formula & system & theory & remark & mean bond distance of OH bridging 2 cations on the side with the higher vacuum level [Å] & mean Bader charge on OH coordinated to 2 cations on the higher-vacuum-level side [e] \\
\hline
freestanding HfO₂ membrane with (011) faces and 8 cation layers, derived from the centrosymmetric Pbcn polymorph & orientation given for a 4.9 × 5.7 × 5.2 Å bulk cell, each surface carrying 2 adsorbed H₂O per 38 Å² & r²SCAN+rVV10 & not checked against measurements; sensitive to the arrangement of H & 2.11 & -0.68 \\